Relaxed structures from a DFT study of these cases:
- a 2-atom Nb cluster on bare InP(110)
- a single Nb adatom on bare InP(110)
- a 3-atom Nb cluster on bare InP(110)

They can include metastable forms and reference structures, such as a clean host or a free molecule. Learned potentials proposed many of the starting structures, and made any amorphous part.

A slab (In30NbP30, net moment 3 μB), relaxed in r2SCAN+rVV10 with the first 24 atoms held:
61
Lattice="12.4857 0 0 0 11.7716 0 0 0 27.3" pbc="T T F"
P 2.081 1.657 2.001
P 6.243 1.657 2.001
P 10.405 1.657 2.001
P 2.081 7.543 2.001
P 6.243 7.543 2.001
P 10.405 7.543 2.001
In 0 0.414 2.651
In 4.162 0.414 2.651
In 8.324 0.414 2.651
In 0 6.3 2.651
In 4.162 6.3 2.651
In 8.324 6.3 2.651
In 2.081 2.927 4.232
In 6.243 2.927 4.232
In 10.405 2.927 4.232
In 2.081 8.813 4.232
In 6.243 8.813 4.232
In 10.405 8.813 4.232
P 0 4.406 4.312
P 4.162 4.406 4.312
P 8.324 4.406 4.312
P 0 10.292 4.312
P 4.162 10.292 4.312
P 8.324 10.292 4.312
P 2.083 1.494 6.385
P 6.245 1.496 6.394
P 10.406 1.492 6.382
In 0.003 5.926 6.375
In 4.169 5.899 6.395
In 8.324 5.898 6.396
P 2.097 7.399 6.382
P 6.246 7.408 6.407
P 10.396 7.399 6.382
In 0.002 11.766 6.39
In 4.165 11.763 6.404
In 8.324 11.761 6.407
P 0.001 10.218 8.436
In 6.243 2.938 8.529
In 2.052 2.961 8.492
In 10.435 2.957 8.491
P 4.159 4.409 8.48
P 8.329 4.407 8.482
P 0.001 4.485 8.459
P 4.127 10.289 8.502
P 8.358 10.288 8.505
In 2.071 8.716 8.604
In 10.414 8.717 8.605
In 6.242 8.837 8.569
In 0 0.323 10.059
In 4.185 0.439 10.133
In 8.295 0.439 10.132
In 4.169 6.288 10.177
In 8.321 6.291 10.176
Nb 12.484 6.005 10.402
P 10.46 1.648 10.734
P 2.024 1.653 10.733
P 6.241 1.708 10.805
P 2.007 7.384 10.784
P 10.478 7.392 10.788
P 6.244 7.555 10.8
In 12.465 3.514 12.007

A slab (In30NbP30, net moment 3 μB), relaxed in PBEsol with the first 24 atoms held:
61
Lattice="12.4857 0 0 0 11.7716 0 0 0 27.3" pbc="T T F"
P 2.081 1.657 2.001
P 6.243 1.657 2.001
P 10.405 1.657 2.001
P 2.081 7.543 2.001
P 6.243 7.543 2.001
P 10.405 7.543 2.001
In 0 0.414 2.651
In 4.162 0.414 2.651
In 8.324 0.414 2.651
In 0 6.3 2.651
In 4.162 6.3 2.651
In 8.324 6.3 2.651
In 2.081 2.927 4.232
In 6.243 2.927 4.232
In 10.405 2.927 4.232
In 2.081 8.813 4.232
In 6.243 8.813 4.232
In 10.405 8.813 4.232
P 0 4.406 4.312
P 4.162 4.406 4.312
P 8.324 4.406 4.312
P 0 10.292 4.312
P 4.162 10.292 4.312
P 8.324 10.292 4.312
P 2.083 1.488 6.372
P 6.243 1.494 6.385
P 10.403 1.489 6.372
In 0 5.94 6.357
In 4.166 5.908 6.383
In 8.319 5.909 6.383
P 2.094 7.402 6.373
P 6.243 7.413 6.402
P 10.392 7.402 6.373
In 0 11.769 6.383
In 4.165 11.761 6.403
In 8.32 11.762 6.403
P 0 4.485 8.435
P 0 10.21 8.418
In 6.243 2.943 8.507
In 2.058 2.954 8.47
In 10.427 2.954 8.471
P 4.157 4.409 8.457
P 8.329 4.409 8.457
P 4.121 10.283 8.496
P 8.365 10.283 8.496
In 2.068 8.704 8.596
In 10.418 8.704 8.596
In 6.243 8.841 8.561
In -0.001 0.334 10.013
In 4.194 0.478 10.073
In 8.292 0.478 10.074
In 4.171 6.298 10.132
In 8.313 6.297 10.132
Nb 0 6.088 10.282
P 2.009 1.666 10.723
P 10.476 1.666 10.724
P 6.243 1.736 10.787
P 2.007 7.371 10.778
P 10.478 7.371 10.777
P 6.242 7.554 10.785
In 0.002 3.556 11.669

A slab (In30NbP30, net moment 3 μB), relaxed in rev-vdW-DF2 with the first 24 atoms held:
61
Lattice="12.4857 0 0 0 11.7716 0 0 0 27.3" pbc="T T F"
P 2.081 1.657 2.001
P 6.243 1.657 2.001
P 10.405 1.657 2.001
P 2.081 7.543 2.001
P 6.243 7.543 2.001
P 10.405 7.543 2.001
In 0 0.414 2.651
In 4.162 0.414 2.651
In 8.324 0.414 2.651
In 0 6.3 2.651
In 4.162 6.3 2.651
In 8.324 6.3 2.651
In 2.081 2.927 4.232
In 6.243 2.927 4.232
In 10.405 2.927 4.232
In 2.081 8.813 4.232
In 6.243 8.813 4.232
In 10.405 8.813 4.232
P 0 4.406 4.312
P 4.162 4.406 4.312
P 8.324 4.406 4.312
P 0 10.292 4.312
P 4.162 10.292 4.312
P 8.324 10.292 4.312
P 2.081 1.503 6.412
P 6.243 1.504 6.422
P 10.405 1.503 6.413
In 0 5.912 6.405
In 4.163 5.894 6.423
In 8.323 5.894 6.423
P 2.09 7.406 6.41
P 6.243 7.414 6.434
P 10.396 7.406 6.41
In 0 11.761 6.42
In 4.163 11.756 6.438
In 8.323 11.755 6.439
P 4.156 4.411 8.531
P 8.33 4.411 8.531
P 0 4.501 8.535
P 0 10.222 8.488
In 2.05 2.939 8.56
In 6.243 2.922 8.591
In 10.436 2.939 8.562
In 6.243 8.82 8.628
P 4.122 10.284 8.555
P 8.364 10.284 8.556
In 2.065 8.691 8.669
In 10.42 8.691 8.669
In -0.001 0.316 10.159
In 4.191 0.429 10.226
In 8.296 0.43 10.227
In 4.164 6.273 10.275
In 8.32 6.273 10.275
Nb 0 6.067 10.438
P 2.025 1.67 10.849
P 6.243 1.736 10.913
P 10.462 1.671 10.851
P 1.998 7.406 10.909
P 10.486 7.405 10.908
P 6.242 7.575 10.908
In 0.008 3.604 12.039

A slab (In30NbP30, net moment 1 μB), relaxed in r2SCAN+rVV10 with the first 24 atoms held:
61
Lattice="12.4857 0 0 0 11.7716 0 0 0 27.3" pbc="T T F"
P 2.081 1.657 2.001
P 6.243 1.657 2.001
P 10.405 1.657 2.001
P 2.081 7.543 2.001
P 6.243 7.543 2.001
P 10.405 7.543 2.001
In 0 0.414 2.651
In 4.162 0.414 2.651
In 8.324 0.414 2.651
In 0 6.3 2.651
In 4.162 6.3 2.651
In 8.324 6.3 2.651
In 2.081 2.927 4.232
In 6.243 2.927 4.232
In 10.405 2.927 4.232
In 2.081 8.813 4.232
In 6.243 8.813 4.232
In 10.405 8.813 4.232
P 0 4.406 4.312
P 4.162 4.406 4.312
P 8.324 4.406 4.312
P 0 10.292 4.312
P 4.162 10.292 4.312
P 8.324 10.292 4.312
P 2.083 7.337 6.344
In 4.213 0.015 6.396
In 8.327 0.026 6.399
In 12.451 0.019 6.396
P 2.092 1.504 6.38
P 6.254 1.54 6.406
P 10.4 1.537 6.405
In 4.17 5.846 6.42
In 8.322 5.861 6.41
In 12.466 5.871 6.407
P 6.242 7.364 6.393
P 10.393 7.376 6.388
Nb 2.059 2.887 8.43
In 2.078 8.879 8.359
P 4.179 10.324 8.439
P 12.473 10.333 8.444
P 4.06 4.341 8.536
P 0.087 4.379 8.523
P 8.334 4.367 8.49
In 6.238 8.838 8.51
In 10.416 8.848 8.507
P 8.324 10.312 8.476
In 6.207 2.894 8.618
In 10.452 2.882 8.623
In 4.233 6.345 10.083
In 8.328 6.295 10.096
In 12.428 6.372 10.086
In 8.33 0.419 10.179
P 2.092 1.712 10.416
In 12.449 0.137 10.529
In 4.217 0.173 10.475
P 2.09 7.605 10.646
P 6.245 1.631 10.838
P 10.418 1.621 10.841
P 6.28 7.586 10.77
P 10.373 7.593 10.768
In 2.119 10.252 11.628

A slab (In30NbP30, net moment 1 μB), relaxed in PBEsol with the first 24 atoms held:
61
Lattice="12.4857 0 0 0 11.7716 0 0 0 27.3" pbc="T T F"
P 2.081 1.657 2.001
P 6.243 1.657 2.001
P 10.405 1.657 2.001
P 2.081 7.543 2.001
P 6.243 7.543 2.001
P 10.405 7.543 2.001
In 0 0.414 2.651
In 4.162 0.414 2.651
In 8.324 0.414 2.651
In 0 6.3 2.651
In 4.162 6.3 2.651
In 8.324 6.3 2.651
In 2.081 2.927 4.232
In 6.243 2.927 4.232
In 10.405 2.927 4.232
In 2.081 8.813 4.232
In 6.243 8.813 4.232
In 10.405 8.813 4.232
P 0 4.406 4.312
P 4.162 4.406 4.312
P 8.324 4.406 4.312
P 0 10.292 4.312
P 4.162 10.292 4.312
P 8.324 10.292 4.312
P 2.081 7.338 6.335
In 4.216 0.02 6.385
In 8.326 0.034 6.389
In 12.441 0.025 6.383
P 2.088 1.497 6.374
P 6.254 1.545 6.401
P 10.398 1.544 6.401
In 4.171 5.856 6.414
In 8.322 5.872 6.397
In 12.47 5.866 6.409
P 6.243 7.37 6.383
P 10.398 7.375 6.38
In 2.079 8.878 8.344
Nb 2.072 2.895 8.386
P 4.18 10.323 8.423
P 12.468 10.326 8.42
P 4.041 4.34 8.521
P 0.116 4.36 8.52
P 8.329 4.37 8.468
In 6.24 8.84 8.495
In 10.409 8.844 8.492
P 8.323 10.315 8.457
In 6.2 2.905 8.605
In 10.456 2.901 8.607
In 4.23 6.371 10.038
In 12.424 6.387 10.042
In 8.328 0.438 10.132
In 8.327 6.308 10.057
In 4.224 0.201 10.423
In 12.437 0.187 10.44
P 2.088 1.713 10.357
P 2.087 7.62 10.63
P 6.251 1.647 10.824
P 10.407 1.642 10.824
P 6.284 7.594 10.75
P 10.366 7.6 10.75
In 2.099 10.289 11.54

A slab (In30NbP30, net moment 1 μB), relaxed in rev-vdW-DF2 with the first 24 atoms held:
61
Lattice="12.4857 0 0 0 11.7716 0 0 0 27.3" pbc="T T F"
P 2.081 1.657 2.001
P 6.243 1.657 2.001
P 10.405 1.657 2.001
P 2.081 7.543 2.001
P 6.243 7.543 2.001
P 10.405 7.543 2.001
In 0 0.414 2.651
In 4.162 0.414 2.651
In 8.324 0.414 2.651
In 0 6.3 2.651
In 4.162 6.3 2.651
In 8.324 6.3 2.651
In 2.081 2.927 4.232
In 6.243 2.927 4.232
In 10.405 2.927 4.232
In 2.081 8.813 4.232
In 6.243 8.813 4.232
In 10.405 8.813 4.232
P 0 4.406 4.312
P 4.162 4.406 4.312
P 8.324 4.406 4.312
P 0 10.292 4.312
P 4.162 10.292 4.312
P 8.324 10.292 4.312
In 4.209 0.006 6.427
In 8.326 0.019 6.43
In 12.452 0.007 6.429
P 2.089 1.517 6.418
P 6.253 1.546 6.433
P 10.401 1.544 6.432
In 4.17 5.847 6.447
In 8.323 5.862 6.435
In 12.47 5.862 6.44
P 2.082 7.352 6.378
P 6.242 7.379 6.424
P 10.397 7.387 6.421
In 2.075 8.867 8.437
Nb 2.067 2.889 8.467
P 8.332 4.374 8.535
P 4.178 10.335 8.508
P 8.325 10.32 8.535
P 12.472 10.348 8.519
P 4.049 4.335 8.58
P 0.103 4.363 8.578
In 6.237 8.827 8.577
In 10.419 8.834 8.574
In 6.208 2.878 8.678
In 10.45 2.868 8.682
In 4.243 6.328 10.184
In 8.328 6.285 10.194
In 12.414 6.35 10.189
In 8.326 0.416 10.28
P 2.084 1.756 10.482
In 4.217 0.184 10.568
In 12.435 0.156 10.629
P 2.088 7.596 10.751
P 6.286 7.612 10.883
P 10.366 7.618 10.883
P 6.245 1.673 10.952
P 10.404 1.671 10.957
In 2.109 10.251 11.758

A slab (In30Nb2P30), relaxed in r2SCAN+rVV10 with the first 24 atoms held:
62
Lattice="12.4857 0 0 0 11.7716 0 0 0 27.3" pbc="T T F"
P 2.081 1.657 2.001
P 6.243 1.657 2.001
P 10.405 1.657 2.001
P 2.081 7.543 2.001
P 6.243 7.543 2.001
P 10.405 7.543 2.001
In 0 0.414 2.651
In 4.162 0.414 2.651
In 8.324 0.414 2.651
In 0 6.3 2.651
In 4.162 6.3 2.651
In 8.324 6.3 2.651
In 2.081 2.927 4.232
In 6.243 2.927 4.232
In 10.405 2.927 4.232
In 2.081 8.813 4.232
In 6.243 8.813 4.232
In 10.405 8.813 4.232
P 0 4.406 4.312
P 4.162 4.406 4.312
P 8.324 4.406 4.312
P 0 10.292 4.312
P 4.162 10.292 4.312
P 8.324 10.292 4.312
P 6.224 1.382 6.261
P 10.374 1.448 6.339
In 0.02 0.001 6.417
P 2.086 1.533 6.421
In 0.013 5.941 6.381
In 4.218 5.895 6.391
In 8.372 5.943 6.352
P 2.109 7.39 6.406
P 6.275 7.394 6.361
In 4.107 11.708 6.421
P 10.417 7.473 6.479
In 8.298 11.681 6.471
In 10.427 2.921 8.38
P 4.352 4.408 8.432
In 6.132 2.45 8.528
P 0.017 4.436 8.45
P 7.995 4.588 8.5
In 6.253 8.783 8.502
P 4.122 10.217 8.501
P 12.445 10.351 8.548
In 2.198 3.011 8.565
In 2.044 8.775 8.589
In 10.266 8.95 8.668
P 8.181 10.451 8.696
In 4.365 0.431 10.101
In 0.137 0.596 10.093
In 12.435 6.302 10.142
Nb 6.142 5.056 10.175
Nb 8.448 3.109 10.465
In 7.279 0.442 10.573
P 6.356 7.376 10.681
P 2.262 1.726 10.791
P 10.447 1.828 10.769
In 8.699 6.137 10.787
P 1.888 7.659 10.892
P 10.539 7.719 10.93
In 3.656 5.913 11.004
P 7.127 4.061 12.171

A slab (In30Nb2P30), relaxed in r2SCAN+rVV10 with the first 24 atoms held:
62
Lattice="12.4857 0 0 0 11.7716 0 0 0 27.3" pbc="T T F"
P 2.081 1.657 2.001
P 6.243 1.657 2.001
P 10.405 1.657 2.001
P 2.081 7.543 2.001
P 6.243 7.543 2.001
P 10.405 7.543 2.001
In 0 0.414 2.651
In 4.162 0.414 2.651
In 8.324 0.414 2.651
In 0 6.3 2.651
In 4.162 6.3 2.651
In 8.324 6.3 2.651
In 2.081 2.927 4.232
In 6.243 2.927 4.232
In 10.405 2.927 4.232
In 2.081 8.813 4.232
In 6.243 8.813 4.232
In 10.405 8.813 4.232
P 0 4.406 4.312
P 4.162 4.406 4.312
P 8.324 4.406 4.312
P 0 10.292 4.312
P 4.162 10.292 4.312
P 8.324 10.292 4.312
P 2.081 7.324 6.292
In 0.028 0.051 6.369
In 4.134 0.052 6.368
P 6.256 1.5 6.379
P 10.392 1.499 6.379
In 4.322 5.833 6.433
In 12.324 5.833 6.433
In 8.323 5.863 6.406
P 6.289 7.395 6.385
P 10.357 7.396 6.385
In 8.324 11.752 6.404
P 2.081 1.602 6.486
Nb 2.081 5.599 8.217
In 2.08 8.839 8.417
P 4.19 10.246 8.402
P 12.457 10.247 8.404
In 6.27 2.937 8.508
In 10.38 2.936 8.508
P 8.325 4.468 8.544
P 8.323 10.236 8.459
In 6.233 8.732 8.575
In 10.413 8.733 8.575
P 0.184 4.123 8.743
P 3.977 4.121 8.743
Nb 2.08 2.66 8.827
In 4.302 0.383 10.022
In 12.345 0.383 10.026
In 8.323 0.36 10.099
In 8.323 6.384 10.237
P 2.082 6.984 10.176
P 6.29 1.662 10.762
P 10.356 1.662 10.763
In 4.452 5.797 10.848
In 12.195 5.802 10.845
P 6.251 7.601 10.839
P 10.394 7.603 10.839
P 2.081 1.305 10.855
In 2.078 4.188 11.487

A slab (In30Nb2P30), relaxed in PBEsol with the first 24 atoms held:
62
Lattice="12.4857 0 0 0 11.7716 0 0 0 27.3" pbc="T T F"
P 2.081 1.657 2.001
P 6.243 1.657 2.001
P 10.405 1.657 2.001
P 2.081 7.543 2.001
P 6.243 7.543 2.001
P 10.405 7.543 2.001
In 0 0.414 2.651
In 4.162 0.414 2.651
In 8.324 0.414 2.651
In 0 6.3 2.651
In 4.162 6.3 2.651
In 8.324 6.3 2.651
In 2.081 2.927 4.232
In 6.243 2.927 4.232
In 10.405 2.927 4.232
In 2.081 8.813 4.232
In 6.243 8.813 4.232
In 10.405 8.813 4.232
P 0 4.406 4.312
P 4.162 4.406 4.312
P 8.324 4.406 4.312
P 0 10.292 4.312
P 4.162 10.292 4.312
P 8.324 10.292 4.312
P 2.08 7.29 6.274
In 0.041 0.064 6.353
In 4.121 0.064 6.353
P 6.25 1.505 6.368
P 10.398 1.505 6.368
In 4.344 5.823 6.428
In 12.304 5.823 6.427
In 8.324 5.888 6.385
P 6.289 7.412 6.383
P 10.359 7.411 6.383
In 8.323 11.768 6.393
P 2.081 1.621 6.497
Nb 2.082 5.65 8.203
In 2.08 8.83 8.394
P 4.181 10.252 8.384
P 8.323 10.255 8.45
P 12.466 10.253 8.385
In 6.264 2.971 8.47
In 10.383 2.971 8.47
P 8.324 4.49 8.512
In 6.234 8.757 8.566
In 10.413 8.758 8.566
P 0.206 4.159 8.684
P 3.955 4.157 8.688
Nb 2.081 2.66 8.833
In 4.29 0.471 9.905
In 12.358 0.473 9.904
In 8.324 0.419 10.043
In 8.324 6.406 10.187
P 2.081 6.988 10.178
P 6.283 1.704 10.716
P 10.364 1.705 10.716
In 4.464 5.813 10.783
In 12.183 5.815 10.779
P 6.259 7.614 10.823
P 10.388 7.615 10.823
P 2.082 1.359 10.851
In 2.079 4.237 11.415

A slab (In30Nb2P30), relaxed in rev-vdW-DF2 with the first 24 atoms held:
62
Lattice="12.4857 0 0 0 11.7716 0 0 0 27.3" pbc="T T F"
P 2.081 1.657 2.001
P 6.243 1.657 2.001
P 10.405 1.657 2.001
P 2.081 7.543 2.001
P 6.243 7.543 2.001
P 10.405 7.543 2.001
In 0 0.414 2.651
In 4.162 0.414 2.651
In 8.324 0.414 2.651
In 0 6.3 2.651
In 4.162 6.3 2.651
In 8.324 6.3 2.651
In 2.081 2.927 4.232
In 6.243 2.927 4.232
In 10.405 2.927 4.232
In 2.081 8.813 4.232
In 6.243 8.813 4.232
In 10.405 8.813 4.232
P 0 4.406 4.312
P 4.162 4.406 4.312
P 8.324 4.406 4.312
P 0 10.292 4.312
P 4.162 10.292 4.312
P 8.324 10.292 4.312
P 2.081 7.309 6.329
In 0.037 0.06 6.39
In 4.125 0.061 6.39
P 6.257 1.514 6.406
P 10.391 1.514 6.406
In 8.324 5.859 6.432
P 6.287 7.4 6.409
P 10.361 7.4 6.409
In 8.324 11.752 6.429
P 2.081 1.633 6.545
In 4.326 5.806 6.476
In 12.322 5.806 6.476
Nb 2.08 5.606 8.285
P 4.198 10.246 8.433
P 12.449 10.246 8.433
In 2.081 8.832 8.467
P 8.324 10.242 8.501
In 6.277 2.931 8.566
In 10.37 2.931 8.566
P 8.324 4.496 8.608
In 6.238 8.716 8.625
In 10.409 8.715 8.626
P 0.204 4.099 8.816
P 3.957 4.099 8.816
Nb 2.081 2.615 8.93
In 4.315 0.387 10.075
In 12.331 0.386 10.075
In 8.323 0.348 10.192
In 8.324 6.411 10.344
P 2.081 6.972 10.252
P 6.293 1.686 10.865
P 10.353 1.686 10.865
P 6.249 7.66 10.944
P 10.398 7.66 10.945
P 2.08 1.281 10.97
In 4.479 5.789 10.96
In 12.169 5.788 10.963
In 2.082 4.152 11.61

A slab (In30Nb3P30, net moment 1 μB), relaxed in r2SCAN+rVV10 with the first 24 atoms held:
63
Lattice="12.4857 0 0 0 11.7716 0 0 0 27.3" pbc="T T F"
P 2.081 1.657 2.001
P 6.243 1.657 2.001
P 10.405 1.657 2.001
P 2.081 7.543 2.001
P 6.243 7.543 2.001
P 10.405 7.543 2.001
In 0 0.414 2.651
In 4.162 0.414 2.651
In 8.324 0.414 2.651
In 0 6.3 2.651
In 4.162 6.3 2.651
In 8.324 6.3 2.651
In 2.081 2.927 4.232
In 6.243 2.927 4.232
In 10.405 2.927 4.232
In 2.081 8.813 4.232
In 6.243 8.813 4.232
In 10.405 8.813 4.232
P 0 4.406 4.312
P 4.162 4.406 4.312
P 8.324 4.406 4.312
P 0 10.292 4.312
P 4.162 10.292 4.312
P 8.324 10.292 4.312
P 2.111 1.389 6.295
In 12.353 5.977 6.33
P 6.277 1.506 6.388
P 10.399 1.472 6.351
In 4.294 5.894 6.398
In 8.312 5.9 6.389
P 2.127 7.384 6.435
P 6.281 7.452 6.441
P 10.336 7.45 6.408
In 4.223 11.741 6.428
In 8.334 11.74 6.427
In 12.479 11.735 6.449
P 0.269 3.997 8.002
Nb 2.223 2.714 8.386
In 10.405 2.952 8.424
Nb 2.018 5.745 8.394
In 6.307 2.951 8.514
P 8.36 4.492 8.501
P 4.067 4.329 8.576
In 6.275 8.842 8.644
In 10.544 8.824 8.591
In 2.077 8.979 8.605
P 8.409 10.325 8.558
P 0.012 10.407 8.574
P 4.233 10.356 8.567
In 8.467 0.558 10.128
In 8.398 6.386 10.216
In 4.347 0.495 10.298
Nb 0.261 3.052 10.335
P 1.967 1.249 10.371
P 2.033 7.136 10.398
P 10.674 1.73 10.739
In 12.162 5.779 10.662
In 4.488 5.907 10.748
P 6.413 1.838 10.82
P 10.457 7.626 10.835
P 6.317 7.603 10.868
In 12.403 11.313 11.167
In 2.512 4.103 11.532

A slab (In30Nb3P30, net moment 1 μB), relaxed in PBEsol with the first 24 atoms held:
63
Lattice="12.4857 0 0 0 11.7716 0 0 0 27.3" pbc="T T F"
P 2.081 1.657 2.001
P 6.243 1.657 2.001
P 10.405 1.657 2.001
P 2.081 7.543 2.001
P 6.243 7.543 2.001
P 10.405 7.543 2.001
In 0 0.414 2.651
In 4.162 0.414 2.651
In 8.324 0.414 2.651
In 0 6.3 2.651
In 4.162 6.3 2.651
In 8.324 6.3 2.651
In 2.081 2.927 4.232
In 6.243 2.927 4.232
In 10.405 2.927 4.232
In 2.081 8.813 4.232
In 6.243 8.813 4.232
In 10.405 8.813 4.232
P 0 4.406 4.312
P 4.162 4.406 4.312
P 8.324 4.406 4.312
P 0 10.292 4.312
P 4.162 10.292 4.312
P 8.324 10.292 4.312
P 2.114 1.39 6.298
P 10.406 1.477 6.349
In 12.339 5.986 6.311
P 6.275 1.505 6.379
In 4.295 5.896 6.394
In 8.304 5.91 6.375
P 2.116 7.387 6.425
P 6.277 7.459 6.435
P 10.325 7.458 6.401
In 4.222 11.742 6.42
In 12.483 11.739 6.44
In 8.337 11.751 6.417
P 0.299 3.982 7.927
Nb 2.033 5.738 8.324
Nb 2.232 2.693 8.379
In 10.412 2.972 8.406
In 6.301 2.955 8.495
P 8.355 4.495 8.479
P 8.414 10.327 8.542
P 4.042 4.314 8.592
In 10.545 8.828 8.575
In 6.28 8.853 8.632
In 2.072 8.958 8.598
P 4.223 10.348 8.551
P 0.017 10.411 8.571
In 8.459 0.587 10.076
In 4.314 0.562 10.183
In 8.409 6.397 10.171
Nb 0.249 3.031 10.258
P 1.911 1.214 10.367
P 2.031 7.081 10.353
In 12.147 5.748 10.574
P 10.661 1.775 10.742
In 4.501 5.932 10.702
P 6.391 1.843 10.796
P 10.475 7.619 10.81
P 6.338 7.615 10.854
In 12.322 11.352 11.12
In 2.51 4.115 11.404

A slab (In30Nb3P30, net moment 1 μB), relaxed in rev-vdW-DF2 with the first 24 atoms held:
63
Lattice="12.4857 0 0 0 11.7716 0 0 0 27.3" pbc="T T F"
P 2.081 1.657 2.001
P 6.243 1.657 2.001
P 10.405 1.657 2.001
P 2.081 7.543 2.001
P 6.243 7.543 2.001
P 10.405 7.543 2.001
In 0 0.414 2.651
In 4.162 0.414 2.651
In 8.324 0.414 2.651
In 0 6.3 2.651
In 4.162 6.3 2.651
In 8.324 6.3 2.651
In 2.081 2.927 4.232
In 6.243 2.927 4.232
In 10.405 2.927 4.232
In 2.081 8.813 4.232
In 6.243 8.813 4.232
In 10.405 8.813 4.232
P 0 4.406 4.312
P 4.162 4.406 4.312
P 8.324 4.406 4.312
P 0 10.292 4.312
P 4.162 10.292 4.312
P 8.324 10.292 4.312
P 2.111 1.407 6.329
P 6.278 1.513 6.414
P 10.403 1.483 6.38
In 4.292 5.874 6.435
In 8.306 5.892 6.418
In 12.343 5.969 6.355
P 10.328 7.464 6.437
P 2.122 7.393 6.489
P 6.275 7.458 6.466
In 4.223 11.736 6.459
In 8.337 11.735 6.456
In 12.48 11.723 6.486
P 0.279 3.985 8.033
Nb 2.236 2.7 8.432
Nb 2.015 5.752 8.44
In 10.388 2.945 8.485
In 6.302 2.916 8.583
P 4.06 4.333 8.65
P 8.345 4.504 8.562
In 10.558 8.812 8.648
P 8.413 10.317 8.601
P 4.239 10.369 8.62
In 6.271 8.828 8.695
In 2.074 8.992 8.675
P 0.005 10.447 8.671
In 8.46 0.541 10.215
In 8.394 6.397 10.316
P 1.923 1.195 10.361
Nb 0.242 3.019 10.375
In 4.346 0.449 10.467
P 2.028 7.121 10.465
In 12.134 5.753 10.719
In 4.495 5.908 10.844
P 10.671 1.762 10.856
P 6.421 1.864 10.935
P 10.468 7.656 10.941
P 6.313 7.651 10.975
In 12.375 11.279 11.339
In 2.508 4.049 11.613
